Computed values

| formula | symmetry | case | functional | energy relative to the Pm order with 47% unlike pairs [meV/atom] |
|---|---|---|---|---|
| FePtCuNi2 | Cm | R3m order with 20% unlike pairs | EAM (force field) | 1.488 |